Simulation summary

At the DD-PBE0 on HSE06 geometries level, a nearest-neighbor B(Ga)–P(N) pair in wurtzite GaN (P63mc, No. 186) (charge +1, spin 1/2, about Cs symmetry, nucleus: Ga with 3 N at 1.92 to 1.93 Å and 1 P at 2.25 Å, 2.25 Å from the atom with the most spin, mean of 2 alike) (remark: this charge is never the stable one) shows a C_Q(⁶⁹Ga) of 9.52 MHz and a net spin within the atom's Voronoi cell of 0.011 electrons.